First-principles data

Calculations on CuCsS4 (space group P-1) with HSE06 yield a calculated least direct gap of 2.24 eV and a calculated band gap with spin-orbit coupling of 2.23 eV.

Calculations on SnYRbCl6 (space group P312) with HSE06 yield a calculated least direct gap of 4.82 eV, a calculated band gap with spin-orbit coupling of 4.59 eV and a calculated least direct gap with spin-orbit coupling of 4.59 eV.

Calculations on AlTlCs2H6 (space group Fm-3m) with r2SCAN yield a calculated least direct gap of 2.31 eV and a calculated band gap with spin-orbit coupling of 1.34 eV.

With HSE06, we obtain for TiHfRbN3 (space group Cmcm) a calculated least direct gap of 2.01 eV, a calculated band gap with spin-orbit coupling of 2.01 eV and a calculated least direct gap with spin-orbit coupling of 2.01 eV.

With r2SCAN, we obtain for CsV2O13I3 (space group Ima2) a calculated least direct gap of 1.78 eV and a calculated band gap with spin-orbit coupling of 1.78 eV.

With r2SCAN+U, we obtain for Pu2YF11 (space group Ibam) a calculated least direct gap of 2.41 eV and a calculated band gap with spin-orbit coupling of 2.23 eV.

Calculations on VNpF6 (space group Fm-3m) with r2SCAN+U yield a calculated least direct gap of 0.49 eV and a calculated band gap with spin-orbit coupling of 0.36 eV.

With HSE06, we obtain for Ca2NpF8 (space group I4/mmm) a calculated least direct gap of 4.12 eV.

With HSE06, we obtain for C13H10ClNO2 (space group P-1) a calculated least direct gap of 3.02 eV and a calculated band gap with spin-orbit coupling of 2.94 eV.

With HSE06, we obtain for C18H12CrF6 (space group P-1) a calculated least direct gap of 2.79 eV and a calculated band gap with spin-orbit coupling of 2.69 eV.

With HSE06, we obtain for TlAg2CeBr6 (space group R3) a calculated least direct gap of 3.59 eV.

Calculations on LaAu3Te3 (space group R-3) with HSE06 yield a calculated least direct gap of 0.32 eV, a calculated band gap with spin-orbit coupling of 0.05 eV and a calculated least direct gap with spin-orbit coupling of 0.17 eV.

With HSE06, we obtain for La3(TeO6)(BO3) (space group P63) a calculated least direct gap of 5.56 eV, a calculated band gap with spin-orbit coupling of 5.50 eV and a calculated least direct gap with spin-orbit coupling of 5.55 eV.

Calculations on Na2Y2O(BO3)2 (space group P21/c) with HSE06 yield a calculated least direct gap of 6.21 eV and a calculated band gap with spin-orbit coupling of 6.19 eV.

Calculations on ZrInCuTe2S (space group Cmcm) with r2SCAN yield a calculated least direct gap of 0.07 eV and a calculated band gap with spin-orbit coupling of 0.00 eV.

With HSE06, we obtain for RbH2SeI (space group Pmma) a calculated least direct gap of 4.56 eV, a calculated band gap with spin-orbit coupling of 4.36 eV and a calculated least direct gap with spin-orbit coupling of 4.36 eV.

With HSE06, we obtain for HfIn2TeO8 (space group Cmmm) a calculated least direct gap of 3.06 eV, a calculated band gap with spin-orbit coupling of 3.01 eV and a calculated least direct gap with spin-orbit coupling of 3.07 eV.

With HSE06, we obtain for Ga4LiI5 (space group I4) a calculated least direct gap of 2.23 eV, a calculated band gap with spin-orbit coupling of 2.17 eV and a calculated least direct gap with spin-orbit coupling of 2.17 eV.

Calculations on ThIn2BaCl8 (space group Pmmm) with HSE06 yield a calculated least direct gap of 3.57 eV, a calculated band gap with spin-orbit coupling of 3.56 eV and a calculated least direct gap with spin-orbit coupling of 3.56 eV.

Calculations on Ca2AlRhO6 (space group C2/m) with HSE06 yield a calculated least direct gap of 0.89 eV.

With r2SCAN+rVV10, we obtain for Hg2CaCs2Se4 (space group C2/m) a calculated least direct gap of 1.44 eV and a calculated band gap with spin-orbit coupling of 1.31 eV.

Calculations on Mn2CuTl3Cl9 (space group C2/m) with HSE06 yield a calculated least direct gap of 1.53 eV and a calculated band gap with spin-orbit coupling of 1.53 eV.

Calculations on FrRb4Au5 (space group P4/mmm) with HSE06 yield a calculated least direct gap of 1.75 eV, a calculated band gap with spin-orbit coupling of 0.43 eV and a calculated least direct gap with spin-orbit coupling of 1.35 eV.

With HSE06, we obtain for Ce2CaPN5 (space group I4/mcm) a calculated least direct gap of 1.63 eV and a calculated band gap with spin-orbit coupling of 1.45 eV.

Calculations on RbIBr4 (space group C2/c) with HSE06 yield a calculated least direct gap of 2.85 eV, a calculated band gap with spin-orbit coupling of 2.75 eV and a calculated least direct gap with spin-orbit coupling of 2.76 eV.

With r2SCAN+U, we obtain for Ni2AgF6 (space group P-1) a calculated least direct gap of 0.48 eV.

With r2SCAN+rVV10, we obtain for PdHgLi2Br6 (space group P1) a calculated least direct gap of 1.41 eV and a calculated band gap with spin-orbit coupling of 1.32 eV.

With HSE06, we obtain for FeTlRbCl4 (space group P-1) a calculated least direct gap of 3.66 eV and a calculated band gap with spin-orbit coupling of 3.61 eV.

With HSE06, we obtain for MoMg3Cs2F12 (space group C2/m) a calculated least direct gap of 2.36 eV.

With HSE06, we obtain for V2GaCl6 (space group C2/m) a calculated least direct gap of 1.44 eV.

Calculations on Zn2TeSe (space group P-4m2) with r2SCAN+rVV10 yield a calculated least direct gap of 1.47 eV and a calculated band gap with spin-orbit coupling of 1.24 eV. Measurements on ZnSe0.5Te0.5 (alloy, F-43m) find a band gap of 2.12 eV.

With HSE06, we obtain for Am3PbI8 (space group P3m1) a calculated least direct gap of 1.47 eV.